Calculated properties

Crystal, Space group, Case, Method, Largest host-atom relaxation distance [angstrom]
tetragonal PdO, -, "neutral Li_i, cell size N_atoms = 32", r2SCAN, 0.138
TaMo3SSe7, #156, "neutral S_i, cell size N_atoms = 36", r2SCAN+D3(BJ), 1.500